Computed values

Within r²SCAN+rVV10, As1 Au1 Ba1 Sn2 in Cmcm is found to have an electrons per atom (filled shells, Ba 5p) of 6.0, a band centre from the Fermi level (filled shells, Ba 5p) of -13.52 eV, an electrons per atom (filled shells, Au 5d) of 9.6, a band centre from the Fermi level (filled shells, Au 5d) of -5.10 eV, an electrons per atom (filled shells, Sn 5s) of 1.6 and a band centre from the Fermi level (filled shells, Sn 5s) of -7.25 eV.

NbPd5Al in P4/mmm was studied in r²SCAN, where its shear modulus equals 73.9 GPa, its Young's modulus equals 195 GPa, its Poisson ratio equals 0.32, its density equals 9.93 g/cm³, its hydrostatic bulk modulus equals 178 GPa and its universal anisotropy index equals 0.20.

Within r²SCAN, Cr1 Ni2 Se4 in P-1 is found to have a plasma frequency of 1.77 eV, a rms Fermi velocity of 2.38 ×10⁵ m/s, a resistivity times mean free path of 40.3 ×10⁻¹⁶ Ω m², a lowest plasma frequency of 1.28 eV, a highest plasma frequency of 2.03 eV and a resistivity times mean free path along best axis of 30.5 ×10⁻¹⁶ Ω m².

Within r²SCAN+rVV10, C11H9N5O8 in Cc is found to have a distance to the next valence band of 0.00 eV.